DFT (r2SCAN) run on Ti6AuZn (Pm-3) finished: absolute value of the nuclear quadrupole coupling constant of zinc = 0.454 MHz, frequency of the uppermost Zn NQR line = 0.129 MHz
r²SCAN+rVV10 run on Rb2NbCl6 (No. 225) finished: absolute value of the nuclear quadrupole coupling constant of niobium = 111 MHz, frequency of the uppermost Nb NQR line = 18.4 MHz, V_zz at the Cl nucleus = 6.52 ×10²¹ V/m², η of the EFG at Cl = 0.47, absolute value of the nuclear quadrupole coupling constant of chlorine = 12.9 MHz, frequency of the uppermost Cl NQR line = 6.67 MHz
DFT (r2SCAN) run on Cu2AuZn2 (No. 12) finished: absolute value of the nuclear quadrupole coupling constant of zinc = 5.44 MHz, frequency of the uppermost Zn NQR line = 1.51 MHz
r²SCAN+rVV10 run on C15H10ClFO3S (No. 2) finished: absolute value of the nuclear quadrupole coupling constant of chlorine = 69.4 MHz, frequency of the uppermost Cl NQR line = 34.8 MHz, V_zz at the F nucleus = 27.3 ×10²¹ V/m², η of the EFG at F = 0.22
r²SCAN+rVV10 run on C17H12ClNO (No. 2) finished: absolute value of the nuclear quadrupole coupling constant of nitrogen = 3.39 MHz, frequency of the uppermost N NQR line = 2.90 MHz, V_zz at the Cl nucleus = 34.5 ×10²¹ V/m², η of the EFG at Cl = 0.08, absolute value of the nuclear quadrupole coupling constant of chlorine = 68.1 MHz, frequency of the uppermost Cl NQR line = 34.1 MHz
DFT (r2SCAN) run on Hf2Rh3In2 (No. 166) finished: absolute value of the nuclear quadrupole coupling constant of indium = 166 MHz, frequency of the uppermost In NQR line = 27.7 MHz
DFT (r2SCAN) run on Ta4NiGa (No. 97) finished: absolute value of the nuclear quadrupole coupling constant of nickel = 11.6 MHz, frequency of the uppermost Ni NQR line = 5.78 MHz, V_zz at the Ga nucleus = 3.10 ×10²¹ V/m², η of the EFG at Ga = 0.00, absolute value of the nuclear quadrupole coupling constant of gallium = 12.8 MHz, frequency of the uppermost Ga NQR line = 6.40 MHz
DFT (r2SCAN) run on Mg2PtIn (No. 194) finished: absolute value of the nuclear quadrupole coupling constant of indium = 502 MHz, frequency of the uppermost In NQR line = 83.6 MHz
r²SCAN+rVV10 run on LaBiSe (No. 129) finished: absolute value of the nuclear quadrupole coupling constant of bismuth = 939 MHz, frequency of the uppermost Bi NQR line = 156 MHz, V_zz at the Se nucleus = -6.17 ×10²¹ V/m², η of the EFG at Se = 0.00
DFT (r2SCAN) run on SrLaCu10 (No. 47) finished: absolute value of the nuclear quadrupole coupling constant of lanthanum = 58.3 MHz, frequency of the uppermost La NQR line = 12.5 MHz
r²SCAN+rVV10 run on KNaHfTe3 (C2/m) finished: absolute value of the nuclear quadrupole coupling constant of hafnium = 206 MHz, frequency of the uppermost Hf NQR line = 43.7 MHz
DFT (r2SCAN) run on CaAu2Ga (No. 62) finished: absolute value of the nuclear quadrupole coupling constant of gallium = 23.9 MHz, frequency of the uppermost Ga NQR line = 12.0 MHz